Calculated properties

BaTa2O3(AsO4)2 (No. 155) was studied in PBEsol, where its calculated band gap equals 3.33 eV. Within HSE06, CaB2C2 (I4/mcm) is found to have a calculated band gap of 0.98 eV. Th3Sn (Pm-3m) was studied in PBE, where its volume equals 30.2 Å³/atom. Within r²SCAN+rVV10, LiMgPtSb (No. 216) is found to have a volume of 16.8 Å³/atom. Within PBE, La3Sb (110) (No. 221) is found to have a surface energy γ of 0.84 J/m2. Cs2Zn3O4 (110) (No. 15) was studied in r²SCAN+rVV10, where its VBM depth below vacuum equals 2.79 eV. TlHfSeS (No. 156) was studied in r²SCAN+rVV10, where its enthalpy of formation equals -1.23 eV per atom. Within r²SCAN+rVV10, ThRu2Si2 (001) (No. 139) (alt. termination) is found to have a surface energy γ of 2.06 J/m2. Within the study of a defect (r²SCAN+rVV10, against HSE06's band edges), H at an interstitial site in PbHfSe3 (No. 62) is found to have a defect formation energy at mid-gap under the most favorable growth conditions of 1.40 eV. LiBeN (No. 166) was studied in r2SCAN, where its magnetization M equals 0.00 μB per atom. Within HSE06, ZnBeSe2 (Pna21) is found to have a calculated band gap of 3.70 eV. Within HSE06, AlTaO4 (I41md) is found to have a calculated direct gap Eg^dir of 4.31 eV. Within r2SCAN, Tl2Zn3S4 (Ibam) is found to have a calculated band gap of 1.87 eV. K3Zn2F7 (I4/mmm) was studied in r2SCAN, where its density equals 3.66 g/cm3, its formation energy with respect to competing phases equals -1 meV per atom and its cohesive energy equals 3.83 eV per atom. SrPdZn (No. 194) was studied in r2SCAN, where its enthalpy of formation equals -0.58 eV per atom. Within r²SCAN, 10^20.2 cm⁻³ P-doped CuGaSe2 from growth at 950 °C, Cu share 0.4 and anion share 0 is found to have a log₁₀ of the valence-band hole concentration in cm⁻³ of 20.54, an acceptor ionization energy EA of 0.0408 eV and a dopant supersaturation of 0.103 eV.